Computed values

Within ωB97X-D3(BJ), gaseous SH(NEt2)⁻ (doublet, in loosely held pieces, anion of: (diethylamido)hydridosulfur) is found to have a d_min(S–H) of 1.346 Å and a S–N distance of 4.166 Å.